Calculated properties

Task: estimate the GGA-PBEsol result for Lu6As2PSb3 (space group C2/m).
Answer: ρ 9.189 g/cm^3, mean nearest-neighbour distance 2.827 Å, a-axis lattice constant 7.026 Å, length of lattice vector b 12.17 Å, lattice parameter c 7.141 Å and cell angle beta (conventional cell) 109.1 degrees

Q: What does HSE give for AuAlSe2 (space group I-42d)?
A: The ρ is 6.529 g/cm^3, the mean nearest-neighbour distance is 2.460 Å, the a-axis lattice constant is 5.894 Å, the lattice parameter c is 11.18 Å and the mean distance d_avg of the 4 nearest atoms from the Se site is 2.514 Å.

Task: estimate the r²SCAN result for LiAgSc2Te4 (space group I-4).
Answer: ρ 4.377 g/cm^3, mean nearest-neighbour distance 2.798 Å, a-axis lattice constant 6.492 Å, lattice parameter c 12.88 Å and mean distance d_avg of the 4 nearest atoms from the Sc site 2.793 Å

Task: estimate the r²SCAN result for Hf2Ti2CN2 (space group Imm2).
Answer: ρ 9.438 g/cm^3, mean nearest-neighbour distance 2.136 Å, a-axis lattice constant 4.303 Å, length of lattice vector b 4.524 Å, lattice parameter c 8.906 Å and average distance from the Ti site to its first coordination shell 2.180 Å

Q: What does r²SCAN give for TaMoAu (space group Cmmm)?
A: The ρ is 15.64 g/cm^3, the mean nearest-neighbour distance is 2.750 Å, the a-axis lattice constant is 4.329 Å, the length of lattice vector b is 13.71 Å, the lattice parameter c is 3.392 Å and the average bond length from Ta to its 12 closest atoms is 2.911 Å.

Q: What does r²SCAN give for CdHfN2 (space group I-42d)?
A: The ρ is 8.522 g/cm^3, the mean nearest-neighbour distance is 2.110 Å, the a-axis lattice constant is 5.027 Å, the lattice parameter c is 9.836 Å and the mean distance d_avg of the 4 nearest atoms from the Cd site is 2.283 Å.

Task: estimate the r2SCAN+rVV10 result for Ni2CrS4 (space group I-42m).
Answer: ρ 3.885 g/cm^3, mean nearest-neighbour distance 2.135 Å, a-axis lattice constant 5.153 Å, lattice parameter c 9.582 Å and average bond length from Ni to its 4 closest atoms 2.182 Å

Task: estimate the r²SCAN result for B5As2Sb3 (space group Imm2).
Answer: ρ 5.811 g/cm^3, mean nearest-neighbour distance 2.141 Å, a-axis lattice constant 3.584 Å, length of lattice vector b 17.95 Å, lattice parameter c 5.055 Å and mean distance d_avg of the 4 nearest atoms from the B site 2.196 Å